## IrNi2RuSi4Zr2 (space group C222)
PET-OMat-S (machine-learned potential) results
bulk modulus: 178 GPa

## AlN5Sc4 (space group I4/mmm)
PBE results
bulk modulus: 201 GPa

## rocksalt LaS (space group Fm-3m)
PW91 results
bulk modulus: 81 GPa
experimental value: bulk modulus = 89 GPa

## antiperovskite Mn3NPd
PBEsol results
remark: not the ground state
bulk modulus: 163 GPa